DFT results

Q: What does r2SCAN meta-GGA give for GaHgNi (space group P42/mmc)?
A: The reflectivity at 589 nm is 44.36 %, the refractive index n (λ = 589 nm) is 3.202, the optical extinction coefficient at a wavelength of 589 nm is 2.315, the refractive index n (λ = 193 nm) is 0.963 and the optical extinction coefficient at a wavelength of 193 nm is 1.908.

Q: What does PBEsol+D3(BJ) give for HgSnSe (space group Cmme)?
A: The reflectivity at 589 nm is 60.13 %, the refractive index n (λ = 589 nm) is 4.248, the optical extinction coefficient at a wavelength of 589 nm is 3.883, the refractive index n (λ = 193 nm) is 0.983 and the optical extinction coefficient at a wavelength of 193 nm is 1.608.

Q: What does DFT (PBEsol) give for MgCdTe2 (space group Pmmn) (2 + 2 superlattice)?
A: The reflectivity at 589 nm is 41.11 %, the refractive index n (λ = 589 nm) is 4.463, the optical extinction coefficient at a wavelength of 589 nm is 0.684, the refractive index n (λ = 193 nm) is 1.160 and the optical extinction coefficient at a wavelength of 193 nm is 2.390.